First-principles data

| formula | symmetry | functional | V/N [Å³/atom] |
|---|---|---|---|
| Zr4Ag | I4/mmm | PBEsol | 21.1 |
| Li2PtO3 | C2/m | r2SCAN | 9.3 |
| Bi4Al3GaO12 | P-1 | r²SCAN+rVV10 | 10.9 |
| FrBaF3 | R3c | r2SCAN | 25.4 |
| Te4Sb3AsI4 | Cm | SevenNet-l3i5+D3(BJ) (machine-learned potential) | 34.7 |
| GaTeI | P-1 | r²SCAN+D3(BJ) | 35.5 |
| Ti3MoRu2 | P4/mmm | PET-OMat-S (machine-learned potential) | 15.0 |
| MgCdZn3S5 | R3m | PBEsol | 20.9 |